- AlGaO$_{3}$ (space group No. 33): HSE06 a-axis lattice thermal conductivity at 300 K (BTE, HSE06) 4.52 W m-1 K-1, lattice thermal conductivity along the b axis at 300 K from the Boltzmann transport equation with HSE06 3.72 W m-1 K-1, κ$_{L}$,c (300 K, BTE, HSE06) 4.06 W m-1 K-1, phonon mean free path at 50% cumulative lattice thermal conductivity at 300 K (BTE, HSE06) 28.8 nm, isotopically pure mean κ$_{L}$ at 300 K (HSE06, BTE) 4.14 W m-1 K-1, proportion of heat-carrying phonon scattering due to 4-phonon interactions at 300 K (Peierls-Boltzmann equation, HSE06 hybrid functional) 8.8 %